r2SCAN meta-GGA predicts that tremolite (Ca2H2Mg5O24Si8) has an elastic stiffness constant C44 of 83.0 GPa, an elastic stiffness constant C55 of 70.2 GPa, an elastic stiffness constant C66 of 49.3 GPa, an elastic stiffness constant C15 of -15.1 GPa, an elastic stiffness constant C25 of -7.8 GPa and an elastic stiffness constant C35 of -42.9 GPa.
r²SCAN+rVV10 predicts that Bi2O2Se in C2/c has an elastic stiffness constant C46 of -8.0 GPa.